Computed values

[r²SCAN] NbLi5O5 in C2/m, (010) surface, terminated by NbLi5O5 over NbLi5O5, from the bulk band edges: ionization energy = 5.76 eV
[r2SCAN+rVV10] C4H6ClCuN10 in P2/c, (010) surface, terminated by Cl over a half-occupied layer of H and 2 C, from the bulk band edges: ionization energy = 5.83 eV
[r²SCAN] GaAlO3 in R32, (01-12) surface, ending in 2 O over GaAl, from the bulk band edges: ionization energy = 7.23 eV
[HSE06] Ta2CrO6 in P4_2/mnm, (001) surface, terminated by a half-occupied layer of CrO2 over TaO2, from the bulk band edges: ionization energy = 4.93 eV
[HSE06] CrMnK3O8 in R3m, (11-20) surface, terminated by 2 O over K3MnCrO4, from the bulk band edges: ionization energy = 7.50 eV
[HSE06] potassium difluorophosphate (KPO2F2) in Pnma, (100) surface, terminated by a half-occupied layer of F over PO2, F, K, a half-occupied layer of F and K, from the bulk band edges: ionization energy = 9.52 eV
[HSE06] NbNdNaKO5 in P4/nmm, (100) surface, terminated by 2 O over KNaNdNbO, from the bulk band edges (remark: 4f levels left out): ionization energy = 5.04 eV
[r²SCAN] 2H-CuInO2 in P63/mmc, (10-12) surface, ending in O over CuO, from the bulk band edges: ionization energy = 4.98 eV
[HSE06] NdSF in P4/nmm, (001) surface, terminated by S over Nd, from the bulk band edges (remark: 4f levels left out): ionization energy = 7.05 eV
[HSE06] scheelite-type sodium perrhenate, (101) surface, terminated by Na over O, from the bulk band edges: ionization energy = 8.20 eV
[HSE06] AuLaBaTe3 in Cmcm, (010) surface, terminated by Ba over 2 Te, from the bulk band edges: ionization energy = 3.28 eV
[HSE06] Ba3Mn2IrO9 in R-3m, (10-11) surface, ending in Ba over O, from the bulk band edges: ionization energy = 4.46 eV
[r2SCAN+rVV10] Zr6Rb4CCl18 in C2/m, (001) surface, terminated by Rb2Cl6 over 3 Zr, from the bulk band edges: ionization energy = 5.00 eV
[HSE06] C14H16N2O8Zn in P-1, (010) surface, terminated by a half-occupied layer of H over O and CH, from the bulk band edges: ionization energy = 7.56 eV
[r2SCAN+rVV10] CaBa5Te6 in C2/m, (010) surface, terminated by 2 Ba over 2 Te, from the bulk band edges: ionization energy = 4.34 eV
[HSE06] BaYCuSe3 in Cmcm, (010) surface, ending in half a plane of Ba over half a plane of Ba and 2 Se, from the bulk band edges: ionization energy = 2.63 eV